WC-type VN (space group P-6m2) was studied in HSEsol, where its computed E_gap equals 0.0 eV. When VN (NaCl type, Fm-3m) is measured, the band gap is 0 eV (a metal, no gap).

Within AM05, HfZr2TiO8 (space group C222) (+1.6% uniaxial strain along [001]) is found to have a computed E_gap of 3.0 eV.

Within rSCAN, K2NaWF6 (space group Fm-3m) is found to have a computed E_gap of 0.0 eV.

Within PBE, α-Ga2O3 (space group R-3c) is found to have a computed E_gap of 2.7 eV. Experiment gives it a band gap of 5.1 eV (α, corundum).

WTa2 (space group Fmmm) was studied in PBE, where its computed E_gap equals 0.0 eV.

Mg5ZnO6 (space group P31m) was studied in HSE06@PBE, where its computed E_gap equals 4.7 eV.

TaNbO5 (space group C2/m) (under an applied pressure of 2 GPa) was studied in HSE06@PBE, where its computed E_gap equals 3.7 eV.

Within HSE06, Sn3S2Se4 (space group P-3m1) is found to have a computed E_gap of 1.2 eV.

Ti2V2Si3Pd (space group Pm) was studied in PBE, where its computed E_gap equals 0.0 eV.

Within GW (G0W0 from LDA), tetragonal CaCl2 is found to have a computed E_gap of 8.2 eV. In experiments on CaCl2 (Pnnm), the band gap is 10.5 eV (single crystal, XPS and quantum yield).

Within r²SCAN, a nanosheet of ordered Sb2Se1.5Te1.5 (+1.5% in-plane biaxial strain) is found to have a computed E_gap of 0.8 eV.

beta-Hg2MoO4 (space group P21/c) ([001] axis strained uniaxially by +0.8%) was studied in LDA, where its computed E_gap equals 1.8 eV.

Within GW (G0W0 from PBE), 3C-SiC (space group F-43m) (-1% biaxial strain in the (001) plane) is found to have a computed E_gap of 2.1 eV. Measurements on unstrained SiC (3C, F-43m) find a band gap of 2.2 eV (bulk).

Within HSE06@PBE, CdSe (space group P63mc) (on the lattice of CdS) is found to have a computed E_gap of 1.8 eV. Experimentally, unstrained CdSe (P63mc) has a band gap of 1.74 eV (300 K).

ordered GaP0.5Sb0.5 (space group P-4m2) ((001) in-plane biaxial strain of +1.5%) was studied in GW (G0W0 from PBE), where its computed E_gap equals 0.6 eV.

A sheet of ScInS3 (on the lattice of ScInSe3) was studied in HSE06, where its computed E_gap equals 1.8 eV.